1. SnHgS2 (P-3m1), germanium substitutional on tin, 1-in-9 replacement: MACE-MPA-0+D3(BJ) (machine-learned potential) substitutional energy 0.5 eV